rev-vdW-DF2 run on cyclo[C(CH2CH3)(SiI)CHCHCHCH] adsorbed on Co/Si-terminated CoSi2(110) finished: Si-I bond length within the adsorbate = 2.65 Å